{"compound": "aluminum nitride", "space_group": "P63mc", "system": "ordered alloy with iron at a site fraction x = 1/8 on the aluminum sublattice, wurtzite structure, neutral Al7FeN8 cell of symmetry P3m1, in tension along [0001], other stresses relaxed", "method": "r²SCAN", "shortest Al-N distance (among the unstrained crystal's neighbours, at the highest stress) [Å]": 1.88, "longest Al-N distance (among the unstrained crystal's neighbours, at the highest stress) [Å]": 2.23, "shortest Fe-N distance (among the unstrained crystal's neighbours, at the highest stress) [Å]": 1.98, "longest Fe-N distance (among the unstrained crystal's neighbours, at the highest stress) [Å]": 2.22}
{"compound": "the reaction Ru(CH2CHCHCH)* → Ru* + CH2CHCHCH* on Ru(10-11)", "method": "r2SCAN+rVV10//rev-vdW-DF2", "remark": "the same calculation in rev-vdW-DF2 missed its lab check; the barrier may be too low, as DFT didn't follow the whole path", "activation barrier from the adsorbed reactant [eV]": 0.78}
{"compound": "gaseous Co(O)H2⁻", "system": "triplet, anion of: dihydridooxocobalt", "method": "PBE0-D3(BJ)//ωB97X-D3(BJ)", "remark": "the singlet is spin-contaminated, so the true gap is probably about twice this; a ground state's spin is unsure", "electronic energy of the singlet relative to the triplet [eV]": 0.45}
{"compound": "monoclinic zirconia", "system": "Zr-site Bi (BiZr), charge -1, atom: Zr with 7 O at 2.00 to 2.27 Å, 4.0 Å from the defect", "method": "r²SCAN", "Bader charge of Zr (ground state) [e]": 2.64, "change in the Bader charge of Zr (from the perfect crystal) [e]": -0.02}
{"compound": "hydroxylated HfO2 (monoclinic) (-111), 2.3 terminal + 2.3 bridging OH/nm^2", "system": "reaction O-H* + GaEt3 → O-GaEt2* + C2H6 (first ligand exchange), 1.31 nm² cell", "method": "HSE06-D3(BJ)//r2SCAN+rVV10", "remark": "not checked against measurements", "adsorption energy before reaction (negative if bound) [eV]": -1.71, "reaction energy (from the separated reactants to the separated products, at the best site found) [eV]": -2.55}
{"compound": "one Bi atom on free-standing graphene with a six-atom hole (one ring) whose 6 rim atoms each carry one F", "method": "HSE06+rVV10 on r2SCAN+rVV10 geometries", "remark": "the same calculation in r2SCAN+rVV10 missed its lab check; the highest hop lies on one face, not in the crossing", "energy relative to the free atom (at the transition state for passing through) [eV]": 1.45, "energy relative to an adatom on the pristine sheet (at the transition state for passing through) [eV]": 1.65}
{"compound": "titanium disilicide", "space_group": "Fddd", "system": "Si-site F (FSi), with a the shortest axis and c the longest", "method": "PBEsol + defect scattering theory", "remark": "not checked against measurements", "residual resistivity in the dilute limit (averaged over directions) [μΩ cm per at.%]": 26.8}
{"compound": "Zr in place of Hf at the 180° domain wall on (010) in polar orthorhombic (Pca21) HfO2", "system": "with the tetragonal pattern reversed and the polar layers in register, which is locally Pbca, at -2% biaxial strain across the polar axis, charge 0, defect at (0, 0, 0) of the non-polar parent's cell, one defect per 52 Å² of wall", "method": "PBEsol on r2SCAN+rVV10 geometries", "remark": "not checked against measurements", "binding energy to the wall (positive if they attract) [eV]": 0.001, "size of its energy difference between the two domains [eV]": 0.000}
{"compound": "the aqueous equilibrium [Ga(C3H4N2)(H2O)5]³⁺ ⇌ [Ga(C3H4N2)(OH)(H2O)4]²⁺ + H⁺", "system": "ligand, in any protonation state: pyrazole", "method": "ωB97M-V/SMD//B3LYP-D4 with 12 explicit outer waters", "remark": "this method missed its lab check; the method's mean absolute error on like measurements is 1.6 log units", "pKa at 25 °C": 2.5, "standard Gibbs energy of reaction at 25 °C [kJ/mol]": 14.2}
{"compound": "CoSi2", "space_group": "Fm-3m", "system": "P on Co's site", "method": "r2SCAN + defect scattering theory", "remark": "not checked against measurements", "residual resistivity in the dilute limit [μΩ cm per at.%]": 9.98}
{"compound": "single gas-phase pair of neutral Ar and Te atoms", "system": "lowest electronic state found, head-on collision, by centre-of-mass energy", "method": "scalar-relativistic Hartree-Fock", "remark": "not checked against measurements", "distance of closest approach (at 1000 eV) [Å]": 0.600, "distance of closest approach (at 3000 eV) [Å]": 0.4036}
{"compound": "tetragonal (P42/nmc) ZrO2 co-doped with 6.25 at.% La and 6.25 at.% Ta (cation basis)", "system": "clamped to the polar phase's (001) plane at 0% biaxial strain, in its own lowest orientation, one quasi-random Zr28La2Ta2O64 cell", "method": "r2SCAN+rVV10", "effective coordination number of La": 7.8, "mean bond length of La [Å]": 2.414, "effective coordination number of Zr": 6.4, "mean bond length of Zr [Å]": 2.145, "effective coordination number of Ta": 5.0, "mean bond length of Ta [Å]": 1.955}
{"compound": "a-InGaZnO (In:Ga:Zn = 2:2:1)", "system": "O atom (bonded to 1 In and 2 Ga; 2.80 Å from the defect) at interstitial H (charge -1; as H on metal; nearest metals Zn at 1.8 Å, In at 1.8 Å, Ga at 2.5 Å, Ga at 3.1 Å and In at 3.2 Å)", "method": "r²SCAN", "remark": "such values missed their lab check; a learned potential made the glass; usually not the lowest form at this charge", "quadrupole coupling C_Q of ¹⁷O [MHz]": 5.68, "field-gradient asymmetry η": 0.07}
{"compound": "gas-phase ion-pair formation e⁻ + MgEt(OH) → Mg(OH)⁻ + C2H5⁺ + e⁻", "method": "CCSD(T)//ωB97X-D3(BJ)", "remark": "not checked against measurements", "thermochemical threshold energy at 0 K [eV]": 9.38}
{"compound": "the gas-phase reaction GaH2(OtBu) → GaH2 + OtBu", "method": "r2SCAN-D4//PBE0-D3(BJ)", "remark": "not checked against measurements", "bond dissociation enthalpy at 298 K [kJ/mol]": 377.5}
{"compound": "the reaction MoOCl3* → MoOCl2* + Cl* on Mo(111)", "method": "RPBE//rev-vdW-DF2", "remark": "it probably has a faster way to split; no saddle, as the path falls straight to the products; a reactant or product has no intact minimum; further bonds break past the saddle", "energy of the proposed path's top relative to the gas-phase reactant [eV]": -4.24}
{"compound": "β-Si3N4(0001) surface with 6.0 OH groups and 6.0 NH groups per nm²", "system": "etch step (*N)SiF3 + HF(g) → *NH + SiF4(g) (HF breaking the last Si-N back bond; once the site has reacted with 2 HF), 1.50 nm² cell", "method": "transition-state theory on RPBE//r2SCAN+rVV10", "remark": "r2SCAN+rVV10 missed its lab check on barriers; a higher saddle may lie on the way; the reference surface relaxed to a lower form; the surface is metastable, as it has a lower form", "log10 of the rate of crossing the barrier in s⁻¹ (from the gas at 1 Torr, per free site, 25 °C)": -12.8, "log10 of the rate of crossing the barrier in s⁻¹ (from the gas at 1 Torr, per free site, 250 °C)": -6.5, "log10 of the rate of crossing the barrier in s⁻¹ (from the gas at 1 Torr, per free site, 600 °C)": -3.2, "log10 of the rate constant of crossing the barrier in s⁻¹ (from the adsorbed state, 25 °C)": -8.0, "log10 of the rate constant of crossing the barrier in s⁻¹ (from the adsorbed state, 250 °C)": 0.5, "log10 of the rate constant of crossing the barrier in s⁻¹ (from the adsorbed state, 600 °C)": 5.0}
{"compound": "near-interface oxygen vacancy in the a-HfO2/a-In2O3 stack with 2 Al substituted for 2 Hf next to the vacancy", "system": "0.0 Å into the amorphous HfO2 from interface 1", "method": "r²SCAN", "remark": "one site in one model; a lower structure may be missing; not checked against measurements", "passivation reaction energy (negative if exothermic) exchanging atoms with fcc Al and hcp Hf (Fermi level at mid-gap of amorphous In2O3) [eV]": 6.76}
{"compound": "a-InGaZnO (In:Ga:Zn = 5:1:6)", "system": "O atom (bonded to 2 In and 2 Zn; 2.86 Å from the defect) at interstitial H (charge -1; as a hydroxyl; nearest metals In at 2.2 Å, Zn at 2.4 Å, Zn at 2.5 Å, In at 2.5 Å and In at 2.9 Å)", "method": "LAK on r2SCAN geometries", "remark": "such values missed their lab check; a learned potential made the glass; metals trap two of the electrons, and in HSE06 such forms are almost never as stable as charge +1; includes a lasting rearrangement of the glass", "quadrupole coupling C_Q of ¹⁷O [MHz]": 4.24}
{"compound": "HfCp(NMe2)3 adsorbed on bare Cu2O(111)", "system": "coverage 0.81 per nm², intact", "method": "r2SCAN+rVV10", "remark": "partly dissociated, with a bond stretched by over 18%; distant slab atoms move, so it may depend on the cell's size; the surface is metastable, as it has a lower form", "net Bader charge on the adsorbate [e]": 0.21, "vacuum level shift on adsorption [eV]": -1.20}
{"compound": "beta-silicon carbide", "system": "Si-site Sr (SrSi), charge +2, 2 unpaired electrons, no free-carrier scattering", "method": "r2SCAN + T-matrix and Boltzmann transport", "remark": "this method missed its lab check on dopants that give free carriers; the defect's scattering is probably a little low; leaves out scattering by the defect's spin or reorientation; may not be converged in the phonon mesh; rough, as it's largely extrapolated to long waves", "lattice thermal conductivity at 300 K (1e21 defects/cm³) [W/(m K)]": 52.6}
{"compound": "gas-phase reaction CoCp(CO) + cyclo[NHSiH2NHSiH2] → CoH(cyclo[NSiH2NHSiH2])Cp(CO)", "system": "second reactant: a molecular model of a silazane ring of two Si; surface modeled: silicon nitride", "method": "r2SCAN-D4//ωB97X-D3(BJ)", "remark": "not checked against measurements; a structure keeps a stray imaginary mode", "activation enthalpy at 298 K (from separated reactants, singlet path) [kJ/mol]": 24.4}
{"compound": "the aqueous equilibrium [SnCl5(H2O)]⁻ + Cl⁻ ⇌ [SnCl6]²⁻ + H2O", "method": "ωB97M-V/SMD//B3LYP-D4 with 12 explicit outer waters", "remark": "this method missed its lab check; the method's mean absolute error on like measurements is 1.8 log units", "log10 of the binding constant at 25 °C": -3.2, "standard Gibbs energy of reaction at 25 °C [kJ/mol]": 18.5}
{"compound": "gaseous GaMeI", "system": "name: iodo(methyl)gallium", "method": "PBE0-D3(BJ)//ωB97X-D3(BJ)", "remark": "not checked against measurements; probably a little low, as the bonds to iodine come out too short", "vertical electron affinity [eV]": 1.39, "anion vertical detachment energy [eV]": 2.34}